{"compound": "Mn2Ru5RhGa4", "space_group": "#8", "system": "(010) biaxial strain, ε∥ = +3%, ε⊥ = 0", "method": "r2SCAN meta-GGA", "remark": "not the ground state", "total magnetic moment per atom [μB per atom]": 0.5}
{"compound": "InGaAl3Sb5", "space_group": "R3m", "system": "R3m order with 29% unlike pairs", "method": "GGA-PBEsol", "relative energy taking the R3m atomic ordering with 14% unlike-species pairs as zero [meV/atom]": -0.430}
{"compound": "Ga3PAsSb", "space_group": "#156", "system": "ordered, space group P3m1, 17% unlike pairs", "method": "GGA-PBEsol", "ΔHf [eV per atom]": -0.2}
{"compound": "TiCoGe", "space_group": "#186", "method": "r2SCAN meta-GGA", "volume [Å3/atom]": 14}
{"compound": "Ca6Mg2N", "space_group": "#225", "method": "GGA-PBEsol", "computed energy gap [eV]": 0.0}
{"compound": "Co2CuAl3", "space_group": "P4/mmm", "system": "+1.5% biaxial strain in the (100) plane, other dimensions held", "method": "HSE06 hybrid DFT", "computed energy gap [eV]": 0.0}
{"compound": "MgHf3C", "space_group": "Pm-3m", "method": "HSE06 hybrid DFT", "computed energy gap [eV]": 0.0}
{"compound": "LiSc2NbO6", "space_group": "#146", "method": "r2SCAN meta-GGA", "remark": "doubtful", "effective mass of electrons [m0]": 2.53}
{"compound": "K2SiBr6", "space_group": "#87", "method": "PET-OMat-S+D3(BJ) (machine-learned potential)", "elastic constant C44 [GPa]": 6.21, "Poisson's ratio (Hill)": 0.333, "longitudinal sound velocity vl (polycrystalline) [km/s]": 2.544, "transverse sound velocity vt of the polycrystalline aggregate [km/s]": 1.273, "Debye characteristic temperature from elastic data [K]": 137.4}
{"compound": "Nb2CoZn", "space_group": "#123", "method": "DFT-LDA", "remark": "doubtful: it includes the strain energy of another functional's geometry", "ΔHf [eV per atom]": -0.1}
{"compound": "NiPd5Si3", "space_group": "I-4m2", "system": "-0.5% uniaxial strain along [100]", "method": "r2SCAN meta-GGA", "unit-cell edge length c [Å]": 16.59, "density ρ [g cm⁻³]": 8.425, "mean nearest-neighbor separation [Å]": 2.410, "shortest center-to-vertex distance in the Si coordination polyhedron [Å]": 2.374, "largest Si–ligand distance in the first coordination shell [Å]": 2.500, "mean lateral strain ε_lat [%]": 0.164}
{"compound": "HfZrNb2O8", "space_group": "#8", "method": "SevenNet-0 (machine-learned potential)", "ΔHf [eV per atom]": -2.9}